DFT results

Calculations on β-silver bismuth selenide with WC yield a median energy of optical transitions of 2.208 eV. With DFT (PBEsol), we obtain for Rb2Na2Au2SbP in Pm a median energy of optical transitions of 2.705 eV. Calculations on AsF3 in Ama2 with r2SCAN+rVV10 yield a median energy of optical transitions of 10.03 eV. With r2SCAN meta-GGA, we obtain for BaGa4O7 in Pmn21 a median energy of optical transitions of 10.29 eV. Calculations on BaVSbO6 in P312 (constrained to the BaTaSbO6 lattice) with r2SCAN meta-GGA yield a median energy of optical transitions of 5.825 eV. With TASK, we obtain for Y5Ga3N8 in C222 (constrained to the Sc5Ga3N8 lattice) a median energy of optical transitions of 7.964 eV. Calculations on BiPO4 in I41/amd with r2SCAN meta-GGA yield a median energy of optical transitions of 8.502 eV. Calculations on Sr2Ca2AsBiO in I4mm (-3% isotropic strain within the (110) plane) with r2SCAN meta-GGA yield a median energy of optical transitions of 4.232 eV, a ΔE vs. the undeformed cell of 19.35 meV/atom and an average of the two in-plane principal stresses (tension taken as positive) of -3.995 GPa. With DFT (PBEsol), we obtain for In2F3 in C2/m a median energy of optical transitions of 4.187 eV. Calculations on GeSiO3 in Pm-3m (on the lattice of GeTiO3) with TM yield a median energy of optical transitions of 5.173 eV. With r2SCAN+D3(BJ), we obtain for POCl3 in Pmn2_1 (pressurized to 4.5 GPa) a median energy of optical transitions of 10.70 eV. With r2SCAN meta-GGA, we obtain for Pb2H3Cl in P-3m1 a median energy of optical transitions of 4.439 eV. Calculations on BaZn2As2 in P-3m1 (+1% isotropic strain within the (0001) plane) with DFT (PBEsol) yield a median energy of optical transitions of 2.781 eV, a ΔE vs. the undeformed cell of 1.447 meV/atom and an average of the two in-plane principal stresses (tension taken as positive) of 1.118 GPa. Calculations on SrSnO3 (strontium stannate) in Imma (-1% isotropic strain within the (100) plane) with DFT (PBEsol) yield a median energy of optical transitions of 8.471 eV, a ΔE vs. the undeformed cell of 2.906 meV/atom and an average of the two in-plane principal stresses (tension taken as positive) of -3.299 GPa. Calculations on Kr in Fm-3m (at 4 GPa) with r2SCAN+D3(BJ) yield a median energy of optical transitions of 13.38 eV. Calculations on Fr2PtF6 in Fm-3m with r2SCAN meta-GGA yield a median energy of optical transitions of 12.39 eV. With HSE06 hybrid DFT, we obtain for Sr2AlTaO6 (strontium aluminum tantalate) in P4/mmm (P4/mmm-ordered, unlike-pair fraction 67%) a median energy of optical transitions of 11.13 eV and a total energy with respect to the Fm-3m-ordered phase of 49.44 meV/atom. Calculations on RhSnTe in P21/c with DFT (PBEsol) yield a median energy of optical transitions of 1.988 eV. Calculations on PbTe (lead telluride) in P6_3/mmc (uniaxial strain ∥ [0001]: -1%) with r2SCAN meta-GGA yield a median energy of optical transitions of 2.668 eV, a ΔE vs. the undeformed cell of 0.535 meV/atom and a uniaxial stress σ (positive in tension) of -0.490 GPa. With MS-PBEl, we obtain for HfNb2WO10 in P4 (at 10 GPa) a median energy of optical transitions of 7.238 eV. With LAK, we obtain for cubic inverse perovskite Ca3GeO (pressurized to 3 GPa) a median energy of optical transitions of 2.381 eV. With r2SCAN meta-GGA, we obtain for ordered Si0.5Ge0.5 in P-4m2 (+1.5% isotropic strain within the (100) plane) a median energy of optical transitions of 3.882 eV, a ΔE vs. the undeformed cell of 5.531 meV/atom and an average of the two in-plane principal stresses (tension taken as positive) of 2.843 GPa. With SCAN, we obtain for PbSiO3 in Pmmn a median energy of optical transitions of 7.439 eV. With DFT (PBEsol), we obtain for ilmenite-type zinc metastannate (shear strain of +0.75% between the [11-20] and [0001] directions) a median energy of optical transitions of 7.972 eV, a ΔE vs. the undeformed cell of 0.045 meV/atom and a tangential stress of 0.227 GPa. Calculations on MgC2 in P42/mnm with DFT-LDA yield a median energy of optical transitions of 6.347 eV. With mBJ, we obtain for ordered Sn0.75Ge0.25Te in P2/c (uniaxial strain ∥ [001]: +3%) (remark: doubtful: so small a gap may close between the k-points) a median energy of optical transitions of 1.674 eV. Calculations on 4H-tin disulfide (uniaxial strain ∥ [11-20]: -2%) with rev-vdW-DF2 yield a median energy of optical transitions of 4.885 eV, a ΔE vs. the undeformed cell of 3.427 meV/atom and a uniaxial stress σ (positive in tension) of -2.375 GPa. With DFT (PBEsol), we obtain for 2H-CuAlO2 in P63/mmc a median energy of optical transitions of 4.462 eV. Calculations on InWN3 in Pmc2_1 (constrained to the YWN3 lattice) with DFT (PBEsol) yield a median energy of optical transitions of 3.565 eV. Calculations on SiO2 (silica) in P6_322 with TASK yield a median energy of optical transitions of 17.24 eV. Calculations on CS2 (carbon disulfide) in Cmce (-1.6% isotropic strain within the (001) plane) with rVV10 yield a median energy of optical transitions of 3.861 eV. With HLE17, we obtain for chalcopyrite cadmium germanium phosphide in I-42d a median energy of optical transitions of 4.261 eV.